Calculations on an Al_Ru substitutional defect at the Σ9 (221)[11̄0] symmetric tilt GB in RuAl (CsCl type) (one antisite atom per 0.80 nm²) with DFT-r2SCAN (remark: not checked against measurements) yield an energy of the solute at its most stable segregation site minus that on a substitutional site in bulk RuAl of -0.70 eV.